revPBE run on tetragonal CoFe6Mn in P4/mmm, tetragonal, P4/mmm ordered phase, 100% dissimilar pairs (remark: doubtful: it includes the strain energy of another functional's geometry) finished: energy relative to the P4/mmm order with 0% unlike pairs = 8.217 meV/atom